DFT results

Calculations on RuPtGeSi (space group P21) with r²SCAN (remark: doubtful: it includes the strain energy of another functional's geometry) yield a formation enthalpy of -0.40 eV per atom.

With GGA-PBEsol, we obtain for a 2D sheet of ZrHfS₄ (biaxial in-plane strain ε = +6%) an electron affinity (EA) of 5.03 eV.

With LDA, we obtain for VWSiN (space group Pmm2, #25) (remark: doubtful) a formation enthalpy of -0.53 eV per atom.

With MACE-MPA-0 (machine-learned potential), we obtain for Co₂VSi₆ (space group P3̄m1, #164) a second-order elastic constant C44 of 86.64 GPa.